Simulation summary

| Crystal | Space group | System | Functional | Result | experiment |
|---|---|---|---|---|---|
| Zr3S2Se4 | No. 156 | - | HSE06+D3(BJ) | calculated lowest direct bandgap 1.716 eV | - |
| SrZnSi | No. 187 | - | SCAN+rVV10 | formation energy from the elements -0.47 eV per atom | - |
| Hf2Ti2PdCu | Cmmm | - | r²SCAN | maximum first-shell Cu–neighbour separation r_max 3.056 angstrom | - |
| Ca2PbCl6 | P-31m | +1.5% biaxial strain in the (0001) plane | vdW-DF-cx | energy relative to the unstrained structure 1.811 meV atom⁻¹; average in-plane stress (tensile positive) 0.666 GPa | - |
| LaAg5 | F-43m | - | r²SCAN | density of states within about 0.2 eV of the Fermi energy 0.537 states/eV per atom | - |
| C3H6NSb | No. 15 | - | r2SCAN+D3(BJ) | minimum optical phonon frequency ω_min at the Γ point (imaginary modes negative) 23.00 cm⁻¹ | - |
| Sr2AuSbO6 | No. 12 | same cell size and shape as Sr2AuBiO6 | r²SCAN | calculated lowest direct bandgap 2.034 eV | - |
| Ti2Ru2In | No. 127 | same cell size and shape as Ti2Ni2In | r²SCAN | ⟨d_NN⟩ 2.534 angstrom; avg. NN distance at the Ru site (11 neighbors) 2.690 angstrom | - |
| Ta3WO6 | R3 | - | PBEsol | formation energy from the elements -2.04 eV per atom | - |
| bcc indium metal | - | - | HSE06 | calculated electronic band gap 0.00 eV | In (I4/mmm): band gap 0 eV (a metal, no gap) |
| CuNCO | No. 11 | - | RPA@r2SCAN | formation energy from the elements -0.30 eV per atom | - |
| CuZrP2 | P4/nmm | - | mBEEF | formation energy from the elements -0.76 eV per atom | - |